gaseous Rh(acac)(C2H4)⁺, doublet, cation of: (acetylacetonato)(ethylene)rhodium; ωB97X-D3(BJ); vibrational zero-point energy 4.596 eV